Calculated properties

HSE06 run on CdO₄Tc (space group C2/c) finished: calculated lowest direct bandgap = 1.98 eV
r2SCAN+rVV10 run on AgAuCs₄P₂ (space group C2/m) finished: electron effective mass m* = 0.38 m_e